Simulation summary

- SrBi2PbO6 (R3): AM05 theoretical electronic band gap 1.92 eV
- Ti4MoAl3 (P4/mmm), on the lattice of Ti4MoRu3: r²SCAN-L theoretical electronic band gap 0.00 eV
- VCu2Ge (I4/mmm), -1% axial strain in the [110] direction: MS-PBEl theoretical electronic band gap 0.00 eV
- InLaS2 (R-3m): HSE06 theoretical electronic band gap 0.00 eV